DFT results

rhombohedral Bi2CoMnO6 [R3, #146]; r2SCAN+U; magnetization M 0.60 μ_B/atom
orthorhombic KTaTe3 [Cmc2_1, #36]; r2SCAN+rVV10; magnetization M 0.00 μ_B/atom